Q: What does PBE give for monoclinic W2Mo5 [#12]?
A: The unit cell dimension a is 18.20 Å, the b-axis length is 4.475 Å, the c is 2.749 Å, the mass per unit volume is 12.63 g/cm3, the average nearest-neighbor distance is 2.741 Å and the ∠(a, c) of the conventional cell is 95.78 degrees.

Q: What does WC give for the (0001) facet of rhombohedral Bi (7.8 Å thick film) (remark: doubtful)?
A: The DOS within ~0.2 eV of EF is 0.114 states/eV per atom.